Cd2MgSTe2 in Cm by r²SCAN -> electron effective mass m* 0.16 m0
AlCl4Cu in I-4, tetragonal by RPA@r2SCAN (remark: doubtful: it includes the strain energy of another functional's geometry) -> heat of formation -1.43 eV/atom
PbBiO2F in P21/m, +1.5% uniaxial strain along [001], other dimensions held by r²SCAN -> avg. NN distance rNN 2.360 angstrom, minimum first-shell distance around O 2.273 angstrom, longest O bond length in the first coordination shell 2.455 angstrom
CsO4Rb2Tc in I-4, tetragonal by r2SCAN+rVV10 (remark: doubtful: it relaxed to a cell whose proportions differ from the given one's by over 8%) -> average volume per atom 21.6 Å^3/atom
In3Al2P3As2 in Imm2, +2% biaxial strain in the (001) plane, other dimensions held by PET-MAD-S 1.6 (machine-learned potential) -> lowest zone-center optical phonon frequency (negative if imaginary) 50.64 1/cm
InNbO4 in Pnc2, orthorhombic, -1.2% (001) biaxial strain by HSE06 -> calculated direct gap Eg,dir 5.046 eV
Hf3Mg3NiPd5 in Cmm2, orthorhombic by r²SCAN -> lowest zone-center optical phonon frequency (negative if imaginary) 65.44 1/cm
O2RbSb in C2/c, monoclinic by r²SCAN -> heat of formation -1.69 eV/atom